Simulation summary

crystal, space group, system, theory, remark, result
clean Ge(001)-(2×1) surface, -, "reaction BCl3(g) → BCl2* + Cl* (dissociative adsorption; the two halves go to neighbouring atoms of two dimers in one row) at whichever two nearby dimer atoms give the lowest path (bare Ge and bare Ge), 2.56 nm² simulation cell", RPBE//r2SCAN+rVV10, not checked against measurements, "adsorption energy before reaction, E(adsorbed) − E(separated) -0.04 eV; reaction energy relative to the separated reactants -0.44 eV"
oxygen vacancy in amorphous In–Ga–O (In:Ga = 1:1), -, "number of atoms: 180, sample index: 6", HSE06 (relaxed in HSE06) + transition-state theory with r2SCAN prefactors, a learned potential made the glass; not checked against measurements, "log10 D (cm²/s) at 100 °C, E_F at the CBM, with trapping in charge state 0 -19.6; log10 D (cm²/s) at 200 °C, E_F at the CBM, with trapping in charge state 0 -15.5; log10 D (cm²/s) at 300 °C, E_F at the CBM, with trapping in charge state 0 -12.9; log10 D (cm²/s) at 400 °C, E_F at the CBM, with trapping in charge state 0 -11.0"
MgO, Fm-3m, "N on O's site next to a vacancy of Mg, in its lowest form at each charge", DFT (r2SCAN), the supercell may bias an open shell's anisotropy; not checked against measurements, "lowest principal elastic dipole moment at charge -1 and E_F = E_v (positive sign: defect expands the lattice) 2.3 eV; P_2 (principal elastic dipole components ordered P_1 ≤ P_2 ≤ P_3, positive = expansive), q = -1, E_F = E_VBM 2.4 eV; largest eigenvalue of the defect force-dipole tensor at charge -1, with the Fermi level at the valence band edge (positive when the defect expands the lattice) 9.3 eV"
"SiMe3Cl adsorbed on hydroxylated bixbyite In2O3(111), with 3.4 bridging OH per nm²", -, "molecular adsorption, coverage 0.56 nm⁻²", rev-vdW-DF2//r2SCAN+rVV10, "not checked against measurements; at best metastable, as a reacted form is lower in r2SCAN+rVV10", adsorption energy E_ads (negative = exothermic) -0.53 eV
amorphous InGaZnO4 with 6.9 OH per nm², -, "reaction MoO2Cl2 → MoO2Cl* + Cl*, 1.16 nm² cell, gas at 10 Pa", transition-state theory on HSE06-D3(BJ)//r2SCAN+rVV10, r2SCAN+rVV10 missed its lab check on sticking probabilities; no saddle was found; one patch of a glass that a learned potential made; the adsorbed molecule has a nearly broken bond; the slab has a lower form, "log10 of the forward rate per site in s⁻¹ at 250 °C, ignoring the reverse reaction 4.2"
Si3Ge (P-4m2) with a substitutional Bi concentration of 7.5×10²⁰/cm³ (2.08% of Si lattice sites), -, "ordered alloy, periodic array of neutral dopants, site beside 2 Si and 2 Ge, at the undoped r2SCAN lattice, site symmetry mm2, no spin-orbit coupling", LAK on r2SCAN geometries, "the same calculation in HSE06 missed its lab check; another form is close in energy, and other methods may prefer it", computed band-gap change ΔE_g for jellium electron doping of the pure host to the same carrier concentration 0.003 eV
the aqueous cleavage of the Ga-As bond of Ga(OH)2(H2O)-AsH2 (a cluster model of GaAs) by H2SO4, -, "3 further explicit waters, etchant at 1 mol/L, its parts already together, a path on which the metal first binds the new group", r2SCAN-D4/SMD//B3LYP-D4, this method missed its lab check; includes the metal's uptake of water; the metal may hold too few waters, "reactant-complex free energy at 25 °C, referenced to the free reactants -42.9 kJ/mol; G(TS1) − G(separated reactants) for H transfer at 25 °C 7.8 kJ/mol; Gibbs energy of the first intermediate relative to the separated reactants (with the bond whole and no new group other than water on the metal, 25 °C) -12.4 kJ/mol; Gibbs free energy of TS2 (Ga–O bond formation) relative to the separated reactants at 25 °C -3.5 kJ/mol; Gibbs free energy of the second intermediate (bond intact, new non-water ligand on the metal) relative to the separated reactants at 25 °C -34.7 kJ/mol; ΔG(TS3, Ga–As cleavage) vs. separated reactants at 25 °C -26.2 kJ/mol"
an isolated pair of neutral Fe and Ru atoms, -, "lowest electronic state found, relative to the separate atoms", scalar-relativistic MP2, not checked against measurements, E_int at R = 0.3 Å 7449.7 eV; E_int at R = 0.35 Å 4993.6 eV; E_int at R = 0.4 Å 3475.5 eV; E_int at R = 0.45 Å 2479.9 eV; E_int at R = 0.5 Å 1817.1 eV; E_int at R = 0.6 Å 996.3 eV
amorphous In-Ga-Zn oxide (In:Ga:Zn = 1:3:2), -, "Ga atom (bonded to 5 O; 3.77 Å from the defect) at an O vacancy holding one H (charge +1; as H on metal; the missing O was bonded to 1 In, 1 Ga and 2 Zn; nearest metals Ga at 1.7 Å, Zn at 2.1 Å, Zn at 2.3 Å, In at 2.8 Å and Ga at 3.5 Å)", HSE06 on r2SCAN geometries, such values missed their lab check; a learned potential made the glass, C_Q(⁷¹Ga) -9.5 MHz
"(2×1) Si(100) with Cl on every dimer atom, one each", -, "etch step (*Si)SiCl3 + Cl(g) → *Si• + SiCl4(g) (Cl• breaking the last Si-Si back bond; once the site has reacted with 2 Cl2), in-plane supercell area: 1.18 nm2", transition-state theory on HSE06-D3(BJ)//r2SCAN+rVV10, this method missed its lab check on barriers; includes the strain of a crowded layer; semilocal DFT tends to lower or remove radicals' barriers, "log10 of the unimolecular rate constant in s⁻¹ at 25 °C, adsorbed state to transition state 2.0; log10 of the unimolecular rate constant in s⁻¹ at 250 °C, adsorbed state to transition state 6.5; log10 of the unimolecular rate constant in s⁻¹ at 600 °C, adsorbed state to transition state 8.9"
organosilicate glass (SiCOH) with one methyl group to three Si (modelled as Si30C10O55H30), -, "reaction Si-O + HF → Si-F + H-O of one molecule with one Si-O bond, at one 1.61 Å bond picked as typical, with the attacked Si bonded to 4 O, and the leaving O to 2 Si at an angle of 132° to the bond", PBE0-D3(BJ) on r2SCAN+rVV10 geometries, the glass is a bond-switching model; the highest of 2 saddles, computed E_LUMO − E_HOMO at Γ for the TS cell 7.91 eV
gaseous ClO2⁻, -, "singlet, anion of: chlorine dioxide", ωB97X-D3(BJ), -, "harmonic vibrational wavenumber (mode 1 of 3, in increasing order) 400 cm^-1; harmonic vibrational wavenumber (mode 2 of 3, in increasing order) 858 cm^-1; harmonic vibrational wavenumber (mode 3 of 3, in increasing order) 924 cm^-1"
ionizing electron–Ru(CO)3(PF3) collision producing Ru(CO)3 + PF3⁺ + 2e in the gas phase, -, -, PBE0-D3(BJ)//ωB97X-D3(BJ), not checked against measurements, thermodynamic threshold energy at 0 K 12.93 eV
substitutional Ru impurity at a lattice site 2.2 Å beneath the (111) surface of Rh, -, -, RPBE on rescaled rev-vdW-DF2 geometries, the same calculation in rev-vdW-DF2 missed its lab check on pure metals, substitution energy of Ru for Rh relative to bulk Ru and bulk Rh -0.07 eV; segregation energy E_seg with respect to the same type of site at a depth of 4.3 Å (negative if this site is favoured) -0.10 eV
the reaction Al(CH3)Cl* → AlCl* + CH3* on Al-terminated RuAl(100), -, -, harmonic transition-state theory on r2SCAN+rVV10//rev-vdW-DF2, the same calculation in rev-vdW-DF2 missed its lab check on barriers, "log10 k_f(200 °C) in s⁻¹ 1.9; log10 k_f(300 °C) in s⁻¹ 3.8; log10 k_f(400 °C) in s⁻¹ 5.1; common logarithm of the rate constant of the back reaction in s⁻¹ per site, at 300 °C and unit coverages 9.5"
Σ3 (331)/(5 5 11)[1-10] ATGB in fcc Cu, -, -, RPBE, the same calculation in r2SCAN missed its lab check, grain boundary energy 0.272 J m⁻²
amorphous In-Ga-Zn oxide (In:Ga:Zn = 4:1:1), -, "O atom (bonded to 2 In and 2 Zn; 3.15 Å from the defect) at an O vacancy (charge 0; the missing O was bonded to 1 In, 1 Ga and 2 Zn; nearest metals Ga at 1.6 Å, In at 1.7 Å, Zn at 2.4 Å, Zn at 2.5 Å and Zn at 3.5 Å)", DFT (r2SCAN), not checked against measurements; a learned potential made the glass; with the core hole its sign may differ, initial-state O 1s core-level binding energy shift relative to the O average in the defect-free film 0.49 eV; change in the atom's initial-state O 1s binding energy on introducing the defect 0.17 eV
wz-GaN with a cation-site Sc concentration of 50%, -, "(0001) film, +3% biaxial strain, Ga24Sc24N48 SQS cell, homogeneous polarization switching via the h-BN-like structure", HSE06 on r2SCAN+rVV10 geometries, not checked against measurements, "energy barrier to polarisation reversal, ΔE_b 67.4 meV per formula unit"
bare wurtzite ZnO(10-10), -, "ordered monolayer of the thiol C4H10S (R-SH → RS* + H*, R = butyl, H* on a surface anion), 4.47 molecules per nm², 3 per cell", BEEF-vdW on rev-vdW-DF2 geometries, not checked against measurements, monolayer formation energy per molecule from the uncoated substrate and the vapor (negative values favorable) -1.76 eV
tungsten carbide, P-6m2, "freestanding (0001) thin film (t = 4.12 nm), 29 atomic planes, both outermost planes W, [11-20] transport at 300 K, from projections onto atom-centered spheres", DFT (r2SCAN), -, fraction of the ballistic conductance carried by layer 1 from the top (W) 12.4 %; fraction of the ballistic conductance carried by layer 2 from the top (C) 1.4 %; fraction of the ballistic conductance carried by layer 3 from the top (W) 5.1 %; fraction of the ballistic conductance carried by layer 4 from the top (C) 0.7 %; fraction of the ballistic conductance carried by layer 5 from the top (W) 4.4 %; fraction of the ballistic conductance carried by layer 6 from the top (C) 0.7 %
elementary step CH3C(C)CH* → CH3CCH* + C* on NiAl(110) with mixed Al/Ni termination, -, -, RPBE//rev-vdW-DF2, -, activation energy (E_a) relative to the adsorbed reactant state 1.07 eV
polar orthorhombic (Pca21) ZrO2 with Ce on 6.25% of the cation sites, -, "(111) film at -3% biaxial strain, one quasi-random Zr30Ce2O64 cell, single domain, axis 1 the long one and 3 along the polarization as counted from fluorite", r2SCAN+rVV10, not checked against measurements, stiffness matrix element C11 422 GPa; stiffness matrix element C22 398 GPa; stiffness matrix element C33 363 GPa; stiffness matrix element C23 134 GPa; stiffness matrix element C13 143 GPa; stiffness matrix element C12 184 GPa
organosilicate glass (SiCOH) with 25% of its bridges as Si-CH2-Si (Si32C16O48H32 model), -, "reaction Si-O + HF → Si-F + H-O of one molecule with one Si-O bond, scissile bond of 1.62 Å chosen to give a low-energy product, attacked Si center 4-fold coordinated by O, departing O 2-fold by Si with a bond angle of 162°", r2SCAN+rVV10, the glass is a bond-switching model, computed Γ-point band gap of the cell before the molecule is introduced 5.35 eV; computed zone-centre energy gap of the cell before the neighbouring molecule reacts 5.34 eV; computed E_LUMO − E_HOMO at Γ for the TS cell 5.35 eV; computed supercell band gap at Γ in the product state 5.36 eV
the reaction Ta(CH3)2* → Ta(CH2)(CH3)* + H* on Al-terminated Al3Ta(110), -, -, harmonic transition-state theory on RPBE//rev-vdW-DF2, "the barrier may be too low, as DFT didn't follow the whole path", "log10 k_f(200 °C) in s⁻¹ 5.7; log10 k_f(300 °C) in s⁻¹ 6.9; log10 k_f(400 °C) in s⁻¹ 7.7; common logarithm of the rate constant of the back reaction in s⁻¹ per site, at 300 °C and unit coverages 10.8"